## clean RuO₂(110) surface, ordered monolayer of the thiol C6H6S (R-SH → RS* + H*, R = phenyl, H* on a surface anion)
r2SCAN+rVV10 on rev-vdW-DF2 geometries results
remark: not checked against measurements; r2SCAN+rVV10's magnetism here may be an artefact; a small difference, which magnifies errors; at one density or more, without spin, though the layer may be magnetic
ΔE_rxn per additional molecule for a coverage change from 2.55 to 3.40 nm⁻² (exothermic if negative): -1.4 eV
ΔE_rxn per additional molecule for a coverage change from 3.40 to 5.10 nm⁻² (exothermic if negative): -1.7 eV

## 4H-SiC (P63mc), Cl on C's site next to Mg on Si's site, 4H polytype, charge 0, spin 1/2, on the hexagonal site of C and the quasi-cubic site of Si, about C1 symmetry, nucleus: Cl with 3 Si at 2.21 to 2.47 Å and 1 Mg at 2.32 Å, part of the defect, 2.47 Å from the atom with the most spin
hybrid DFT (HSE06) results
remark: the isotropic part lacks core polarization; in a test radical the isotropic part was over 25% off the all-electron value
³⁵Cl isotropic hyperfine coupling constant: 50.8 MHz
³⁵Cl dipolar hyperfine constant T (A∥ = a_iso + 2T): 1.60 MHz

## amorphous phase of In-Ga-Zn-O with 3:1:1 cation stoichiometry, In atom (bonded to 5 O; 3.52 Å from the defect) at an O vacancy (charge 0; the missing O was bonded to 2 In and 1 Ga; nearest metals In at 1.6 Å, Ga at 1.7 Å, In at 2.2 Å, In at 3.1 Å and Zn at 3.5 Å)
DFT (r2SCAN) results
remark: such values missed their lab check, which had only other elements; a learned potential made the glass
¹¹⁵In NQCC (C_Q): -232 MHz
EFG asymmetry parameter η: 0.38

## Zr (P63/mmc), Zn migration by the interstitial mechanism
optB86b-vdW on r2SCAN geometries results
remark: not checked against measurements; a lower path may be missing
formation energy of the highest transition state for Zn migration, referenced to bulk Zn: 1.91 eV

## amorphous phase of In-Ga-Zn-O with 2:1:3 cation stoichiometry, O atom (bonded to 2 In and 2 Zn; 2.54 Å from the defect) at two interstitial H from a split H2 (charge 0; as one H on metal and a hydroxyl; the metals nearest to either H are Zn at 1.7 Å, Zn at 1.8 Å, Zn at 2.2 Å, In at 2.6 Å and In at 2.8 Å)
LAK on r2SCAN geometries results
remark: such values missed their lab check; a learned potential made the glass
nuclear quadrupole coupling constant C_Q of ¹⁷O: 1.89 MHz

## InAlP₂:Be (P-4m2, 12.5% of Al sites, [Be] = 1.4×10²¹ cm⁻³), ordered alloy, neutral dopants in a periodic supercell, undoped r2SCAN lattice parameters, without SOC
TASK on r2SCAN geometries results
remark: not checked against measurements
number of mobile holes per impurity atom: 1

## Al (Fm3̄m, #225), free-standing [111] nanowire (d = 2.41 nm), temperature 300 K, axial current flow, 199 atoms in the 1D unit cell
DFT (r2SCAN) results
remark: not checked against measurements; the k-mesh may miscount a channel
ballistic conductance G_b: 31.3 G₀
ballistic conductance per unit area: 0.530 ×10¹⁵ S/m²
area-normalized ballistic conductance relative to bulk: 0.377
(σ/τ)/(σ/τ)_bulk at equal constant τ: 0.214

## amorphous In-Ga-Zn oxide (In:Ga:Zn = 1:1:2), O atom (of a hydroxyl; neighbours Zn at 2.09 Å (which has 4 O), In at 2.16 Å (6 O), In at 2.32 Å (5 O); H at 0.995 Å; 1.0 Å from the defect) at interstitial H (charge +1; as a hydroxyl; nearest metals Zn at 2.5 Å, Zn at 2.5 Å, In at 2.7 Å, In at 2.7 Å and In at 2.7 Å)
LAK ΔSCF on r2SCAN geometries results
remark: a learned potential made the glass; includes a lasting rearrangement of the glass; without the cell's charged background, about 0.2 eV higher per unit of positive charge
O 1s XPS binding energy shift vs. the mean over O atoms in the defect-free film: 1.27 eV